Computed values

RuZnLaSrO6 in No. 7 | HSE06, on the structure from r2SCAN, of the electrons alone, at long wavelengths | optical birefringence: 0.023 | refraction index: 2.304
TaCu2KSe4 in No. 40 | r2SCAN, of the electrons alone, at long wavelengths | optical birefringence: 0.196 | refraction index: 2.360
CdHg4As2I4 in No. 4 | r2SCAN, of the electrons alone, at long wavelengths | optical birefringence: 0.065 | refraction index: 2.657
CuErLi2Br6 in No. 5 | r2SCAN, of the electrons alone, at long wavelengths | optical birefringence: 0.090 | refraction index: 1.893
Y3Gd5O12 in No. 24 | HSE06, on the structure from r2SCAN, of the electrons alone, at long wavelengths | optical birefringence: 0.000 | refraction index: 1.904
In4SnSe4 in Pa-3 | r2SCAN0, of the electrons alone, at long wavelengths | optical birefringence: 0.000 | refraction index: 2.777
Li12ZnNb14O42 in P1 | r2SCAN, of the electrons alone, at long wavelengths | optical birefringence: 0.056 | refraction index: 2.224
GaCaLiN2 in No. 14 | r2SCANh, of the electrons alone, at long wavelengths | optical birefringence: 0.069 | refraction index: 2.271